With PBEsol, we obtain for NaCl-type mercuric telluride (r2SCAN-relaxed structure) (remark: without dispersion, so weakly bound layers or chains may lie too far apart; the lattice has imaginary phonons at 295 K in one or more functionals) a ρλ at constant λ of 10.9 ×10⁻¹⁶ Ω m².

With r²SCAN, we obtain for LiRuIn2 [Fm-3m] (remark: not checked against measurements) a ρλ at constant λ of 9.89 ×10⁻¹⁶ Ω m².

Calculations on CsAgCl3 [I4/mmm] (r2SCAN-relaxed structure) with r2SCAN+SOC (remark: without dispersion, so weakly bound layers or chains may lie too far apart) yield a ρ₀λ product along a (constant mean free path approximation) of 53.4 ×10⁻¹⁶ Ω m², a (ρ₀λ)_c, constant mean free path of 136 ×10⁻¹⁶ Ω m² and a resistivity scaling figure of merit ρλ (constant-λ approximation, from orientation-averaged σ) of 67.0 ×10⁻¹⁶ Ω m².

With PBEsol, we obtain for ZrIn3 [I4/mmm] (r2SCAN structure) a ρ₀λ product along a (constant mean free path approximation) of 18.0 ×10⁻¹⁶ Ω m², a (ρ₀λ)_c, constant mean free path of 39.3 ×10⁻¹⁶ Ω m² and a resistivity scaling figure of merit ρλ (constant-λ approximation, from orientation-averaged σ) of 21.9 ×10⁻¹⁶ Ω m².

With LAK, we obtain for Hg2AsF6 [C2/m] (r²SCAN geometry, a < c < b setting) (remark: without dispersion, so weakly bound layers or chains may lie too far apart) a resistivity scaling figure of merit ρλ (constant-λ approximation, from orientation-averaged σ) of 55.3 ×10⁻¹⁶ Ω m².

Calculations on RhBi3 [Pnma] (at the r2SCAN equilibrium geometry, lattice constants ordered b < a < c) with HSE06 (remark: without dispersion, so weakly bound layers or chains may lie too far apart) yield a ρ₀λ product along a (constant mean free path approximation) of 30.5 ×10⁻¹⁶ Ω m², a ρλ along the b axis at constant λ of 15.6 ×10⁻¹⁶ Ω m², a (ρ₀λ)_c, constant mean free path of 28.7 ×10⁻¹⁶ Ω m² and a resistivity scaling figure of merit ρλ (constant-λ approximation, from orientation-averaged σ) of 22.8 ×10⁻¹⁶ Ω m².

Calculations on Ni3Sn [Pmmn] (r2SCAN structure, axes a < c < b) with HSE06 yield a ρ₀λ product along a (constant mean free path approximation) of 8.63 ×10⁻¹⁶ Ω m², a ρλ along the b axis at constant λ of 12.8 ×10⁻¹⁶ Ω m², a (ρ₀λ)_c, constant mean free path of 9.35 ×10⁻¹⁶ Ω m² and a resistivity scaling figure of merit ρλ (constant-λ approximation, from orientation-averaged σ) of 9.96 ×10⁻¹⁶ Ω m².

With r2SCAN+SOC, we obtain for Ca2Os3B5 [C2] (r2SCAN structure, axes b < c < a) a resistivity scaling figure of merit ρλ (constant-λ approximation, from orientation-averaged σ) of 26.3 ×10⁻¹⁶ Ω m².

Calculations on Heusler YPd2Pb [Fm-3m] (r2SCAN structure) with LAK (remark: the lattice has imaginary phonons at 295 K in one or more functionals) yield a ρλ at constant λ of 13.4 ×10⁻¹⁶ Ω m².

Calculations on YPt2In [P6_3/mmc] (r2SCAN-relaxed structure) with HSE06 yield a ρ₀λ product along a (constant mean free path approximation) of 11.7 ×10⁻¹⁶ Ω m², a (ρ₀λ)_c, constant mean free path of 17.3 ×10⁻¹⁶ Ω m² and a resistivity scaling figure of merit ρλ (constant-λ approximation, from orientation-averaged σ) of 13.2 ×10⁻¹⁶ Ω m².

With r²SCAN, we obtain for chromium tetraboride [Immm] (r2SCAN-optimized geometry with lattice parameters a < b < c) (remark: the lattice has imaginary phonons at 295 K in one or more functionals) a ρ₀λ product along a (constant mean free path approximation) of 97.2 ×10⁻¹⁶ Ω m², a ρλ along the b axis at constant λ of 25.8 ×10⁻¹⁶ Ω m², a (ρ₀λ)_c, constant mean free path of 32.1 ×10⁻¹⁶ Ω m² and a resistivity scaling figure of merit ρλ (constant-λ approximation, from orientation-averaged σ) of 37.4 ×10⁻¹⁶ Ω m².

With r2SCAN+SOC, we obtain for Zr3As2 [Pnma] (structure optimized with r2SCAN, axes chosen so that a > c > b) a ρ₀λ product along a (constant mean free path approximation) of 33.3 ×10⁻¹⁶ Ω m², a ρλ along the b axis at constant λ of 40.0 ×10⁻¹⁶ Ω m², a (ρ₀λ)_c, constant mean free path of 27.3 ×10⁻¹⁶ Ω m² and a resistivity scaling figure of merit ρλ (constant-λ approximation, from orientation-averaged σ) of 32.7 ×10⁻¹⁶ Ω m².

Calculations on La3Ga4Cl [I4/mcm] (r2SCAN-relaxed structure) with HSE06 yield a ρ₀λ product along a (constant mean free path approximation) of 41.9 ×10⁻¹⁶ Ω m², a (ρ₀λ)_c, constant mean free path of 27.9 ×10⁻¹⁶ Ω m² and a resistivity scaling figure of merit ρλ (constant-λ approximation, from orientation-averaged σ) of 35.9 ×10⁻¹⁶ Ω m².

With r²SCAN, we obtain for HfNiP [Pnma] (at the r2SCAN equilibrium geometry, lattice constants ordered b < a < c) a ρ₀λ product along a (constant mean free path approximation) of 15.0 ×10⁻¹⁶ Ω m², a ρλ along the b axis at constant λ of 28.6 ×10⁻¹⁶ Ω m², a (ρ₀λ)_c, constant mean free path of 22.7 ×10⁻¹⁶ Ω m² and a resistivity scaling figure of merit ρλ (constant-λ approximation, from orientation-averaged σ) of 20.6 ×10⁻¹⁶ Ω m².

With HSE06, we obtain for Ir3Ge7 [Im-3m] (r2SCAN-relaxed structure) (remark: its Fermi surface is small, so slight doping could change this greatly) a ρλ at constant λ of 428 ×10⁻¹⁶ Ω m².

Calculations on CrB-type tantalum monoboride with RPBE (remark: not checked against measurements) yield a ρ₀λ product along a (constant mean free path approximation) of 19.3 ×10⁻¹⁶ Ω m², a ρλ along the b axis at constant λ of 13.0 ×10⁻¹⁶ Ω m², a (ρ₀λ)_c, constant mean free path of 13.0 ×10⁻¹⁶ Ω m² and a ρλ averaged over directions at constant λ of 14.6 ×10⁻¹⁶ Ω m².

With LAK, we obtain for NaAuIn2 [Cmcm] (r2SCAN structure, axes a < c < b) a ρ₀λ product along a (constant mean free path approximation) of 16.3 ×10⁻¹⁶ Ω m², a ρλ along the b axis at constant λ of 29.4 ×10⁻¹⁶ Ω m², a (ρ₀λ)_c, constant mean free path of 16.0 ×10⁻¹⁶ Ω m² and a resistivity scaling figure of merit ρλ (constant-λ approximation, from orientation-averaged σ) of 19.0 ×10⁻¹⁶ Ω m².

Calculations on Li2Pt [P6/mmm] (r2SCAN-relaxed structure) with r2SCAN+SOC (remark: the lattice has imaginary phonons at 295 K in one or more functionals) yield a ρ₀λ product along a (constant mean free path approximation) of 30.2 ×10⁻¹⁶ Ω m², a (ρ₀λ)_c, constant mean free path of 6.67 ×10⁻¹⁶ Ω m² and a resistivity scaling figure of merit ρλ (constant-λ approximation, from orientation-averaged σ) of 13.9 ×10⁻¹⁶ Ω m².

With PBEsol, we obtain for antiperovskite Ti3InC (r2SCAN-relaxed structure) a ρλ at constant λ of 16.5 ×10⁻¹⁶ Ω m².

With TASK, we obtain for Ca2MgPd2 [Immm] (remark: not checked against measurements) a ρ₀λ product along a (constant mean free path approximation) of 12.7 ×10⁻¹⁶ Ω m², a ρλ along the b axis at constant λ of 13.2 ×10⁻¹⁶ Ω m², a (ρ₀λ)_c, constant mean free path of 17.6 ×10⁻¹⁶ Ω m² and a ρλ averaged over directions at constant λ of 14.2 ×10⁻¹⁶ Ω m².

With LAK, we obtain for LiPt7 [Fm-3m] (remark: not checked against measurements) a ρλ at constant λ of 5.47 ×10⁻¹⁶ Ω m².

With LAK, we obtain for Ti2TlC [P6_3/mmc] (r2SCAN-relaxed structure) a ρ₀λ product along a (constant mean free path approximation) of 15.2 ×10⁻¹⁶ Ω m², a (ρ₀λ)_c, constant mean free path of 71.5 ×10⁻¹⁶ Ω m² and a resistivity scaling figure of merit ρλ (constant-λ approximation, from orientation-averaged σ) of 20.6 ×10⁻¹⁶ Ω m².

Calculations on Li2CdPb [Fm-3m] (r2SCAN-relaxed structure) with r²SCAN yield a ρλ at constant λ of 11.5 ×10⁻¹⁶ Ω m².

With r²SCAN, we obtain for YNiAl [P-62m] (r2SCAN-relaxed structure) a ρ₀λ product along a (constant mean free path approximation) of 17.7 ×10⁻¹⁶ Ω m², a (ρ₀λ)_c, constant mean free path of 7.73 ×10⁻¹⁶ Ω m² and a resistivity scaling figure of merit ρλ (constant-λ approximation, from orientation-averaged σ) of 12.4 ×10⁻¹⁶ Ω m².

With LAK, we obtain for LaPdSb2 [P4/nmm] (r2SCAN-relaxed structure) (remark: without dispersion, so weakly bound layers or chains may lie too far apart) a ρ₀λ product along a (constant mean free path approximation) of 13.7 ×10⁻¹⁶ Ω m², a (ρ₀λ)_c, constant mean free path of 63.4 ×10⁻¹⁶ Ω m² and a resistivity scaling figure of merit ρλ (constant-λ approximation, from orientation-averaged σ) of 18.6 ×10⁻¹⁶ Ω m².

With LAK, we obtain for NaSn2As2 [R-3m] (r2SCAN-relaxed structure) (remark: without dispersion, so weakly bound layers or chains may lie too far apart) a ρ₀λ product along a (constant mean free path approximation) of 30.8 ×10⁻¹⁶ Ω m², a (ρ₀λ)_c, constant mean free path of 66.4 ×10⁻¹⁶ Ω m² and a resistivity scaling figure of merit ρλ (constant-λ approximation, from orientation-averaged σ) of 37.5 ×10⁻¹⁶ Ω m².

With PBEsol, we obtain for barium metal [Cmcm] (r²SCAN geometry, a < c < b setting) (remark: the structure isn't fully relaxed; the lattice has imaginary phonons at 295 K in one or more functionals) a ρ₀λ product along a (constant mean free path approximation) of 30.8 ×10⁻¹⁶ Ω m², a ρλ along the b axis at constant λ of 35.7 ×10⁻¹⁶ Ω m², a (ρ₀λ)_c, constant mean free path of 32.7 ×10⁻¹⁶ Ω m² and a resistivity scaling figure of merit ρλ (constant-λ approximation, from orientation-averaged σ) of 33.0 ×10⁻¹⁶ Ω m².

With LAK, we obtain for Sr3Al2Ge2 [Immm] (r2SCAN-optimized geometry with lattice parameters a < b < c) a ρ₀λ product along a (constant mean free path approximation) of 26.4 ×10⁻¹⁶ Ω m², a ρλ along the b axis at constant λ of 36.9 ×10⁻¹⁶ Ω m², a (ρ₀λ)_c, constant mean free path of 497 ×10⁻¹⁶ Ω m² and a resistivity scaling figure of merit ρλ (constant-λ approximation, from orientation-averaged σ) of 44.8 ×10⁻¹⁶ Ω m².

With PBEsol, we obtain for Li4La3Ge4 [Immm] (r2SCAN-optimized geometry with lattice parameters a < b < c) a ρ₀λ product along a (constant mean free path approximation) of 24.0 ×10⁻¹⁶ Ω m², a ρλ along the b axis at constant λ of 54.1 ×10⁻¹⁶ Ω m², a (ρ₀λ)_c, constant mean free path of 39.4 ×10⁻¹⁶ Ω m² and a resistivity scaling figure of merit ρλ (constant-λ approximation, from orientation-averaged σ) of 35.1 ×10⁻¹⁶ Ω m².

Calculations on YCu4Al8 [I4/mmm] (r2SCAN-relaxed structure) with r2SCAN+SOC yield a ρ₀λ product along a (constant mean free path approximation) of 17.9 ×10⁻¹⁶ Ω m², a (ρ₀λ)_c, constant mean free path of 16.6 ×10⁻¹⁶ Ω m² and a resistivity scaling figure of merit ρλ (constant-λ approximation, from orientation-averaged σ) of 17.4 ×10⁻¹⁶ Ω m².

With HSE06, we obtain for YRh2B2C [I4/mmm] (r2SCAN structure) a ρ₀λ product along a (constant mean free path approximation) of 14.4 ×10⁻¹⁶ Ω m², a (ρ₀λ)_c, constant mean free path of 16.1 ×10⁻¹⁶ Ω m² and a resistivity scaling figure of merit ρλ (constant-λ approximation, from orientation-averaged σ) of 14.9 ×10⁻¹⁶ Ω m².

With r²SCAN, we obtain for B2 YAu [Pm-3m] (r2SCAN-relaxed structure) a ρλ at constant λ of 12.1 ×10⁻¹⁶ Ω m².